compound, case, method, remark, result
gaseous AlFBr2, name: dibromofluoroaluminium, ωB97M-V//ωB97X-D3(BJ), -, vertical IP 11.21 eV; ionization energy (adiabatic) 10.76 eV
gaseous Bi(NMe2)2, name: bis(dimethylamido)bismuth, CCSD(T)//ωB97X-D3(BJ), not checked against measurements, vertical IP 6.36 eV; ionization energy (adiabatic) 6.06 eV; VEA 0.90 eV; EA (adiabatic) 1.35 eV; negative-ion vertical detachment energy 1.49 eV
gaseous SiMe2(NC4H8), name: dimethyl(pyrrolidino)silicon, CCSD(T)//ωB97X-D3(BJ), not checked against measurements, vertical IP 6.33 eV; ionization energy (adiabatic) 5.30 eV; VEA 0.33 eV; EA (adiabatic) 0.92 eV; negative-ion vertical detachment energy 1.66 eV
gaseous Pd(allyl)(NH2), name: (allyl)(amido)palladium, B2GP-PLYP-D3(BJ)//ωB97X-D3(BJ), not checked against measurements, vertical IP 8.04 eV; ionization energy (adiabatic) 7.50 eV; VEA 0.04 eV; EA (adiabatic) 0.46 eV; negative-ion vertical detachment energy 0.86 eV